DFT results

We ran rev-vdW-DF2 on r²SCAN+rVV10 geometries on one Ar atom on free-standing pristine graphene (remark: r2SCAN+rVV10 missed its lab check on the few such cases measured; bonds of the sheet break open; partly strain, at r2SCAN+rVV10's lattice constant) and found that its energy relative to the free gas (at the transition state for passing through) is 17.93 eV and its barrier to pass through the sheet from its physisorption well is 18.03 eV. We ran r²SCAN+rVV10 on SiMe4 adsorbed on Si(100)-(2×1), with one H on each dimer atom (coverage 0.85 per nm², intact) and found that its shortest nonbonded distance from adsorbate H to surface H is 2.35 Å. When an isolated pair of neutral F and Rb atoms (lowest electronic state found, classical scattering by the repulsive part of the potential, by centre-of-mass energy) is calculated with scalar-relativistic LDA (remark: not checked against measurements), the momentum-transfer cross section (at 100 eV) is 2.72 Å², the momentum-transfer cross section (at 300 eV) is 1.65 Å², the momentum-transfer cross section (at 1000 eV) is 0.807 Å² and the momentum-transfer cross section (at 3000 eV) is 0.362 Å². We ran rev-vdW-DF2//r²SCAN+rVV10 on the reaction O-[C4H12NSi]* + Hf(NMe2)4 → O-Hf(NMe2)3* + [C4H12NSi]NMe2 (Hf(NMe2)4 = tetrakis(dimethylamido)hafnium) at a full inhibitor layer of bis(dimethylamino)dimethylsilane (bound by SiMe2(NMe2)2 + H* → SiC4H12N* + C2H7N; 2.1 per nm²), less one molecule per cell, on amorphous SiO2 with 4.1 OH per nm² (1.45 nm² cell) (remark: not checked against measurements; one patch of a glass that a learned potential made; the reference layer relaxed to a lower form; the slab has a lower form) and found that its transition-state energy (relative to the separated reactants) is 0.93 eV, its activation barrier (from the adsorbed state) is 1.60 eV, its reaction energy (from the separated reactants to the adsorbed products) is -0.62 eV and its reaction energy (from the separated reactants to the separated products) is -0.29 eV. When gaseous Ir(OAc) (name: (acetato)iridium) is calculated with r²SCAN-D4//ωB97X-D3(BJ) (remark: not checked against measurements; a ground state's spin is unsure), the adiabatic ionization energy is 7.63 eV, the vertical electron affinity is 1.36 eV, the adiabatic electron affinity (the anion is rearranged) is 1.89 eV and the anion vertical detachment energy (the anion is rearranged) is 2.21 eV. When the gas-phase dissociative electron attachment e⁻ + BH(OMe)2 → B(OMe)2 + H⁻ is calculated with B2GP-PLYP-D3(BJ)//ωB97X-D3(BJ) (remark: not checked against measurements), the thermochemical threshold energy at 0 K is 3.97 eV. When a Mo atom (bonded to O and 4 Cl, and to 2 Ir of the surface) of intact adsorbed MoOCl4 on clean Ir(111) (areal coverage of 0.98 per square nanometer) is calculated with r²SCAN ΔSCF on r²SCAN+rVV10 geometries (remark: not checked against measurements; partly dissociated, with a bond stretched by over 18%; at best metastable, as a reacted form is lower; less sure for a transition metal in a compound), the core-level Mo 3d5/2 binding-energy shift (relative to Mo bonded to O and 4 Cl in gaseous MoOCl4, after adding the adsorbate-free surface's work function) is -5.15 eV, the initial-state part of the Mo 3d5/2 shift (relative to Mo bonded to O and 4 Cl in gaseous MoOCl4, after adding the adsorbate-free surface's work function) is -1.63 eV and the final-state (screening) part of the Mo 3d5/2 shift (relative to Mo bonded to O and 4 Cl in gaseous MoOCl4, after adding the adsorbate-free surface's work function) is -3.52 eV. When a Ga atom (neighbours O at 1.85, 1.85 and 1.89 Å; nearest metal Ga at 2.96 Å; 1.71 Å from the defect) with the most spin in its sphere at an O vacancy (charge +1; the missing O was bonded to 1 In and 2 Ga; nearest metals Ga at 1.7 Å, Ga at 2.2 Å, In at 2.5 Å, Ga at 3.1 Å and Ga at 3.4 Å) in non-crystalline In–Ga–Zn oxide with [In]:[Ga]:[Zn] = 1:4:1 is calculated with DFT (r2SCAN) (remark: not checked against measurements; a learned potential made the glass; this method's Ga and In couplings were 30 to 70% too small in two measured radicals; the isotropic part lacks core polarization; this form is never the stable one in HSE06), the isotropic ⁶⁹Ga hyperfine coupling is 2572 MHz, the principal ⁶⁹Ga hyperfine value (smallest in size) is 2496 MHz, the principal ⁶⁹Ga hyperfine value (middle in size) is 2500 MHz and the principal ⁶⁹Ga hyperfine value (largest in size) is 2719 MHz. We ran harmonic transition-state theory on optB88-vdW//rev-vdW-DF2 on the reaction Al(iPr-amd)Cl* → AlCl* + iPr-amd* on Al-terminated θ-CuAl2(001) (iPr-amd: N,N'-diisopropylacetamidinate) (remark: the same calculation in rev-vdW-DF2 missed its lab check on barriers) and found that its log10 of the forward rate constant in s⁻¹ (200 °C) is 4.0, its log10 of the forward rate constant in s⁻¹ (300 °C) is 5.7, its log10 of the forward rate constant in s⁻¹ (400 °C) is 6.9 and its log10 of the backward rate constant in s⁻¹ (300 °C, per site at unit coverages) is 8.0. When HfN (Fm-3m) (under uniaxial tension along [100], all other stress components relaxed) is calculated with DFT-PBEsol (remark: the same calculation in r2SCAN missed its lab check; in r2SCAN an instability sets in before the peak), the ideal tensile strength (first peak of the true stress) is 31.6 GPa. We ran CCSD(T)//PBE0-D3(BJ) on the gas-phase reaction AsI → As + I and found that its bond dissociation enthalpy at 298 K is 187.5 kJ/mol. We ran PBEsol (partly with r²SCAN force constants) + T-matrix and Boltzmann transport on Al_C in C (Fd-3m) (1 × 10^20 defects per cm^3, each with charge +1 and 2 unpaired electrons, no phonon scattering by free carriers) (remark: the same calculation in r2SCAN missed its lab check on dopants that give free carriers; leaves out scattering by the defect's spin or reorientation; rough, as its spin state depends on the k-points) and found that its mean phonon-defect scattering rate (4 THz) is 0.70 ns⁻¹, its mean phonon-defect scattering rate (6 THz) is 4.4 ns⁻¹, its mean phonon-defect scattering rate (8 THz) is 26 ns⁻¹, its mean phonon-defect scattering rate (12 THz) is 240 ns⁻¹, its mean phonon-defect scattering rate (16 THz) is 160 ns⁻¹ and its mean phonon-defect scattering rate (24 THz) is 110 ns⁻¹. When the reaction [C8H20NSi]* + HfCp(NMe2)3 → NMe2* + [C8H20NSi]Hf(C5H5)(NMe2)2* (HfCp(NMe2)3 = (cyclopentadienyl)tris(dimethylamido)hafnium) at a full inhibitor layer of butyl(dimethylamino)dimethylsilane (bound by SiMe2(nBu)(NMe2) → SiC8H20N* + ½ H2; 1.3 per nm²) on bare Cu(111) (1.48 nm² cell, gas at 10 Pa) is calculated with transition-state theory on rev-vdW-DF2//r²SCAN+rVV10 (remark: not checked against measurements; a structure isn't fully relaxed; from a constrained structure, not a true saddle; with estimated vibrations), the log10 of the rate constant of the reaction from the adsorbed state in s⁻¹ (250 °C) is -13.6. When one impact of a neutral 8 eV He atom on bare W(100) (incident along the normal, on a line that passes 1.86 Å from W at the top and 1.91 Å from W at the top, slab at 0 K, depths below the host's highest atom, negative above it) is calculated with r²SCAN molecular dynamics (remark: one trajectory, not a mean), the kinetic energy of the projectile (at 0.7 fs) is 7.94 eV, the kinetic energy of the projectile (at 4 fs) is 7.78 eV, the kinetic energy of the projectile (at 7.4 fs) is 7.40 eV, the kinetic energy of the projectile (at 10.9 fs) is 6.63 eV, the kinetic energy of the projectile (at 14.7 fs) is 5.10 eV and the kinetic energy of the projectile (at 19.3 fs) is 2.84 eV. We ran scalar-relativistic r²SCAN on the V–Bi pair (neutral atoms, isolated) (lowest state found, E(AB) − E(A) − E(B)) (remark: not checked against measurements) and found that its interaction energy (0.7 Å apart) is 790.9 eV, its interaction energy (0.8 Å apart) is 476.8 eV and its interaction energy (0.9 Å apart) is 302.3 eV. We ran r²SCAN+rVV10 on the removal of one surface atom as Ni(g) on Ni(110) + 8.8 H/nm² (adsorbed on the bare surface) (cell area 0.68 nm²) (remark: not checked against measurements; an upper bound; its electronic state is in doubt) and found that its removal energy (at the easiest site found, with any ligands taken from the surface) is 5.26 eV. When P_O in cubic SrTiO3 is calculated with DFT (r2SCAN), the Bader charge of the P atom (defect charge +5) is 2.34 e, the Bader charge of the P atom (defect charge +3) is 1.07 e and the Bader charge of the P atom (defect charge -1) is -1.30 e. When the reaction O-H* + TaCl5 → O-TaCl4* + HCl (first ligand exchange) on hydroxylated m-HfO2(001) with 7.6 bridging OH groups per nm² (surface supercell of 1.06 nm²) is calculated with RPBE//r²SCAN+rVV10 (remark: not checked against measurements), the adsorption energy before reaction (negative if bound) is 0.08 eV and the reaction energy (from the separated reactants to the separated products, at the best site found) is -0.39 eV. When an ordered monolayer of the thiol C4H10S (R-SH → RS* + H*, R = butyl, H* on a surface anion) on bare rutile SnO2(110) (grafting density 3.11 molecules/nm², 2 per simulation cell) is calculated with r²SCAN+rVV10 on rev-vdW-DF2 geometries (remark: not checked against measurements; sensitive to the slab's thickness), the reaction energy per molecule (from the uncoated surface and the gas, negative if favourable) is -2.31 eV. When wurtzite GaN alloyed with Sc at 41.7% of the cation sites ((0001) film, equibiaxial strain +3%, one SQS realization (Ga28Sc20N48), single polarization domain) is calculated with DFT (r2SCAN) (remark: the same calculation in r2SCAN+rVV10 missed its lab check), the piezoelectric constant d33,f of a clamped film (along its normal) is 22.75 pm/V. When the aqueous SiH2(GeH3)-GeH3 + HF + H3O⁺ reaction (Si–Ge cleavage, SiGe cluster model) (with 3 extra waters treated explicitly, 1 mol L⁻¹ preassembled etchant, direct pathway involving no adduct) is calculated with ωB97M-V/SMD//B3LYP-D4 (remark: this method missed its lab check; the change with temperature is unreliable; ωB97M-V's barriers for Ge and SiGe are far above those from measured etch rates), the Gibbs energy barrier at 80 °C (largest rise from the reactants or any minimum reached first) is 135.1 kJ/mol and the log10 of the Eyring rate per bond in s⁻¹ (80 °C, 1 mol/L of preassociated etchant) is -7.1. We ran DFT (r2SCAN) on interstitial Cu in amorphous ZnSnO3 (net charge +2, mean of the cells) (remark: a learned potential made the glass) and found that its Bader charge of Cu (at the start of migration) is 1.17 e, its net spin moment (at the start of migration) is 1 μB, its distance from Cu to its nearest atom (at the start of migration) is 1.88 Å and its strain energy of the glass (at the start of migration) is 2.62 eV. When the gas-phase reaction SeH(SMe) → Se + MeSH is calculated with transition-state theory on CCSD(T)//PBE0-D3(BJ) (remark: not checked against measurements; the saddle lies below the separated products; the products need a change of spin), the log10 of the high-pressure rate constant in s⁻¹ (200 °C) is -3.7, the log10 of the high-pressure rate constant in s⁻¹ (300 °C) is -0.4 and the log10 of the high-pressure rate constant in s⁻¹ (400 °C) is 1.9. When the gas-phase dissociative electron attachment e⁻ + MoF5(NHtBu) → MoF5⁻ + NHtBu is calculated with r²SCAN-D4//ωB97X-D3(BJ) (remark: not checked against measurements), the thermochemical threshold energy at 0 K is -0.50 eV.